Simulation summary

formula  symmetry  case  functional  remark  result
La2FeAlO6  P4/mmm  -  SCAN  -  density of states within about 0.2 eV of the Fermi level 0.132 states/eV per atom; spin polarisation near the Fermi level -44.35 %
HfZrSn2Se8  -  sheet, -1.5% biaxial strain in its plane  DFT-LDA  doubtful  density of states within about 0.2 eV of the Fermi level 0.196 states/eV per atom
Cr3Co3Ir2  P-6m2  +0.8% biaxial strain in the (0001) plane  GGA-PBE  -  density of states within about 0.2 eV of the Fermi level 1.045 states/eV per atom
MoSiC2  P63mc, #186  -  r²SCAN  -  density of states within about 0.2 eV of the Fermi level 0.319 states/eV per atom
Ga3PAsSb  P3m1  +0.75% biaxial strain in the (0001) plane  r²SCAN  -  density of states within about 0.2 eV of the Fermi level 0.014 states/eV per atom
VReS4  P-6m2  -  r²SCAN  -  density of states within about 0.2 eV of the Fermi level 0.867 states/eV per atom
CdSnSeTe  P3m1, #156  constrained to the CdZnSeTe lattice  DFT-LDA  -  density of states within about 0.2 eV of the Fermi level 0.194 states/eV per atom; mean Fermi velocity 5.796 10⁵ m/s
SnSiTe  -  freestanding sheet  DFT-LDA  -  density of states within about 0.2 eV of the Fermi level 0.422 states/eV per atom
SnTiTe4  P-3m1, #164  -  rev-vdW-DF2  -  density of states within about 0.2 eV of the Fermi level 0.528 states/eV per atom
V3NiSi4  R3  -  GGA-PBEsol  -  density of states within about 0.2 eV of the Fermi level 0.699 states/eV per atom
MoC2  P6222  -  GGA-PBE  -  density of states within about 0.2 eV of the Fermi level 0.359 states/eV per atom
VOBr  -  sheet, on the lattice of TiOBr  WC  -  density of states within about 0.2 eV of the Fermi level 0.879 states/eV per atom; spin polarisation near the Fermi level 99.81 %; largest spin moment on one atom 1.800 μB
FeZnPBr  Pm, #6  +1.6% (100) biaxial strain  GGA-PBEsol  -  density of states within about 0.2 eV of the Fermi level 0.721 states/eV per atom; largest spin moment on one atom 2.814 μB
L11 PtCu  R-3m  -  DFT-LDA  -  density of states within about 0.2 eV of the Fermi level 0.418 states/eV per atom; mean Fermi velocity 7.526 10⁵ m/s; Drude plasma energy (mean over directions) 7.101 eV; Drude plasma energy (in the basal plane) 7.949 eV; Drude plasma energy (along c) 4.989 eV; resistivity times mean free path, ρλ (mean over directions) 7.982 10⁻¹⁶ Ω m²
ZrTaGe2  Pmm2  -0.8% uniaxial strain along [010]  WC  -  density of states within about 0.2 eV of the Fermi level 0.502 states/eV per atom
CrTaS4  P-6m2  at 0.5 GPa  LDA (VWN)  -  density of states within about 0.2 eV of the Fermi level 0.435 states/eV per atom
TiTaN2  P4/mmm, #123  -  GGA-PBE  -  density of states within about 0.2 eV of the Fermi level 0.466 states/eV per atom; energy relative to the R-3m structure -4.50 meV/atom
TaGe  F-43m, #216  -  RPBE  -  density of states within about 0.2 eV of the Fermi level 0.845 states/eV per atom; mean Fermi velocity 3.709 10⁵ m/s; elastic constant C11 93.95 GPa; elastic constant C12 79.26 GPa; elastic constant C44 -9.83 GPa
Cd3PBi  Cmme, #67  -  PBE+D3(BJ)  doubtful  density of states within about 0.2 eV of the Fermi level 0.327 states/eV per atom
CaTaO3  Pm-3m, #221  +1.5% [110] uniaxial strain  GGA-PBE  -  density of states within about 0.2 eV of the Fermi level 0.227 states/eV per atom
K2CoTiO4  Pmm2, #25  -  GGA-PBEsol  doubtful  density of states within about 0.2 eV of the Fermi level 0.207 states/eV per atom; spin polarisation near the Fermi level -8.57 %; largest spin moment on one atom 0.276 μB
Ba6ZrSnO2  P4/mmm, #123  [001] axis strained by +3%, remaining dimensions unchanged  DFT-LDA  -  density of states within about 0.2 eV of the Fermi level 1.193 states/eV per atom; energy relative to the unstrained cell 4.778 meV/atom; uniaxial stress, positive in tension 1.699 GPa
SnWTe4  P2/m  -  GGA-PBEsol  -  density of states within about 0.2 eV of the Fermi level 0.527 states/eV per atom
AgNiAsBr  R3m  at 3 GPa  GGA-PBEsol  -  density of states within about 0.2 eV of the Fermi level 0.623 states/eV per atom; mean Fermi velocity 3.436 10⁵ m/s